Simulation summary

With r²SCAN, we obtain for silver aluminum telluride (AgAlTe2) (I-42d) a K0 of 47 GPa.
With r2SCAN+rVV10, we obtain for Cs2PtC2(10-10) (P-3m1)/SrS(100) (Fm-3m) a separation work of 0.172 J/m2, a minimum interfacial distance of 3.63 angstrom and an interfacial dipole of -0.211 eV.